crystal & space group & theory & remark & result \\
\hline
TiMoSeTe3 & P3m1 & r²SCAN+rVV10 & - & volume 25.3 Å³/atom \\
trigonal Ba$_3$Fe$_2$PbO$_9$ & P$\bar{3}$m1 & PBEsol+DMFT & not the ground state & largest lasting moment of a d shell in the paramagnet 3.696 μB; largest instantaneous moment of a d shell 3.865 μB \\